Computed values

| compound | symmetry | case | functional | result |
|---|---|---|---|---|
| Sc₂Mo₂C₃ | C2/m | - | DFT-r2SCAN | bulk modulus 168 GPa |
| Dy₂CdTe₄ | Fd3̄m | - | r2SCAN+rVV10 | modulus of rigidity 14 GPa; modulus of elasticity in tension 39 GPa |
| KAu₁₁Ga₂₀ | P4/mmm | (001) face | r2SCAN+rVV10 | specific surface energy 0.72 J m-2 |
| zircon-type YAsO4 | I41/amd | - | DFT-r2SCAN | electronic contribution to the dielectric constant from r2SCAN 3.34 |
| gamma-CuBe | - | - | DFT-PBEsol | calculated density 6.38 g cm⁻³; signed distance to the hull of all other phases (positive above) -9 meV/atom; DOS(E_F) 0.24 per eV per atom |
| Li2Pd | R-3m | - | rev-vdW-DF2 | calculated density 4.34 g cm⁻³; signed distance to the hull of all other phases (positive above) 98 meV/atom; DOS(E_F) 0.32 per eV per atom |
| Cs₂HgSnTe₄ | I4̄2m | - | DFT-r2SCAN | electronic contribution to the dielectric constant from r2SCAN 6.48 |
| (OF₂)(SF₆) | P1 | - | HSE06+D3 | formation enthalpy -1.31 eV atom⁻¹ |